Simulation summary

Compound; Case; Theory; Remark; Result
metal-ferroelectric-metal stack of (111)-oriented Pca2_1 Hf0.5Zr0.5O2 and Au(111) electrodes at zero bias; 6 cation layers thick, ordered alloy, fcc Au strained to match the film, abrupt interfaces, single domain, polarization relative to cubic fluorite; r2SCAN+rVV10; "not checked against measurements; the electrode is strained by up to 7.2%; an electrode reconstructed"; "out-of-plane zero-field polarization of the structure in the film's middle (counted from cubic fluorite) 28.0 μC/cm²; electric displacement field in the film's middle 26.8 μC/cm²; out-of-plane strain in the film's middle (relative to the bulk at the same in-plane lattice) -0.1 %"
a-In–Ga–Zn–O with cation ratio In:Ga:Zn = 3:1:2; O atom (bonded to 3 In and 1 Zn at 1.97 to 2.28 Å), non-defective cell, melt-quench realization 2; LAK on r2SCAN geometries; "such values missed their lab check; a learned potential made the glass; the sign means little, as η is near 1"; quadrupole coupling C_Q of ¹⁷O -1.23 MHz
silanol-terminated alpha-cristobalite SiO2 (101) surface, 4.9 OH nm⁻², all single silanols; "etch step (*CH2)2(*O)SiF + HF(g) + H2O(g) → (*CH2)(*O)SiF2 + *CH3 + H2O(g) (HF breaking the Si-C back bond, with H2O as the proton's relay; CH2 in place of two of the site's O neighbours), 1.63 nm^2 surface supercell"; RPBE//r2SCAN+rVV10; r2SCAN+rVV10 missed its lab check on barriers; "activation barrier (from the adsorbed state) 2.55 eV; transition-state energy (relative to the separated reactants) 1.77 eV; reverse barrier (from the adsorbed products) 2.25 eV"
otherwise hydrogen-saturated 2×1 silicon (001) surface; band of the Si-Si stretch of SiH3 bonded to Si (one mode per cell) at the reacting site after the step Si2H6(g) → Si2H5* + H* (at the two atoms of one dimer (bare Si and bare Ge)), supercell cross-section 2.4 nm²; DFT-PBEsol; "not checked against measurements; the product may have lower forms; rough, from few k-points"; infrared intensity (per cell, summed over both in-plane directions) 1.6 km/mol
gas-phase reaction TaCl5 → TaCl4 + Cl; -; CCSD(T)//PBE0-D3(BJ); -; bond dissociation enthalpy at 298 K 346.9 kJ/mol
aqueous conversion of [Hf(C2H4NO2)(OH)5]²⁻ (pentagonal bipyramidal, singlet, ligand bound by 1 amine N and 1 carboxyl O) to [Hf(C2H4NO2)(OH)5]²⁻ (octahedral, singlet, ligand bound by 1 amine N); ligand, in any protonation state: glycinate; PBE0-D3(BJ)/SMD//B3LYP-D4 with no outer waters; not checked against measurements; standard Gibbs energy change at 25 °C 2.2 kJ/mol
non-crystalline Ga-Zn oxide of metal composition Ga:Zn = 5:1; "Ga atom (bonded to 5 O; 3.81 Å from the defect) at an O vacancy (charge +2; the missing O was bonded to 2 Ga and 2 Zn; nearest metals Ga at 2.2 Å, Ga at 2.4 Å, Zn at 2.5 Å, Zn at 2.7 Å and Ga at 3.0 Å)"; HSE06 on r2SCAN geometries; "such values missed their lab check; a learned potential made the glass; includes a lasting rearrangement of the glass"; quadrupole coupling C_Q of ⁷¹Ga -11.4 MHz
gas-phase fragmentation of the ZrOBr2⁻ anion to Br⁻ and neutral ZrOBr; -; ωB97M-V//ωB97X-D3(BJ); not checked against measurements; dissociation energy at 0 K 3.29 eV
GaN; gallium-site ruthenium (RuGa), μ_tot(q = +2) = 1 μB, μ_tot(q = +1) = 0 μB; DD-r2SCAN; -; "mass-weighted displacement ΔQ between the charge states (+2/+1) 1.06 amu^½ Å; largest displacement of an atom between the charge states (+2/+1) 0.06 Å"
bare AlN(10-10); "surface Al atom (bonded to 3 N, and to Cl of the adsorbate; 0.1 Å below the adsorbate-free surface's top heavy atom) beside reacted SiCl4 (split into Cl3Si (on Al and N) and Cl (on Al)), coverage 1.08 per nm²"; r2SCAN ΔSCF on r2SCAN+rVV10 geometries; "its lab check passed, but had no case like this; other products may be lower"; "core-level Al 2p3/2 binding-energy shift (relative to the substrate's own line) 0.44 eV; initial-state part of the Al 2p3/2 shift (relative to the substrate's own line) 0.29 eV; final-state (screening) part of the Al 2p3/2 shift (relative to the substrate's own line) 0.15 eV"
atomic F adsorbed on fluorinated bixbyite In2O3(111), with 3.4 bridging F per nm²; coverage 0.56 per nm²; r2SCAN+rVV10; "a self-trapped state could be lower; the gap nearly closes, so it's sensitive to the cell and method"; "deformation energy of the surface 1.32 eV; interaction energy of the deformed adsorbate and surface -3.61 eV; nonlocal dispersion term of the adsorption energy -0.10 eV; zero-point energy change on adsorption 0.04 eV; highest harmonic wavenumber of the adsorbate 264 cm-1"
gas-phase reaction ScCp2(tBu) → ScCp2 + tBu; -; a collision-limit estimate on ωB97M(2)//PBE0-D3(BJ); not checked against measurements; "log10 of an upper bound on the high-pressure rate constant in s⁻¹ (200 °C) -2.7; log10 of an upper bound on the high-pressure rate constant in s⁻¹ (300 °C) 1.4; log10 of an upper bound on the high-pressure rate constant in s⁻¹ (400 °C) 4.2"